Simulation summary

At the r2SCAN level, Pd2Pt6B (Fm-3m) shows a cell volume per atom of 14.6 A^3/atom.
At the r2SCAN level, MoBaON2 (C2221) shows a calculated bandgap of 1.22 eV.
According to r2SCAN, Co3TmB2 (P6/mmm) has an unscreened Drude ħω_p of 3.51 eV, a minimum unscreened plasma energy over polarizations of 2.67 eV, a first (lowest) plasmon energy of 13.89 eV, a localized surface plasmon resonance quality factor −ε1/ε2 at 633 nm of 0.08, a solar absorptance of an opaque sample of 44 % and a visible light transmittance of a 10 nm film of 27 %.
At the r2SCAN level, InCu3Ca2 (Fmmm) shows a resistivity–mean free path product along the worst axis of 16.3 ×10⁻¹⁶ Ω m².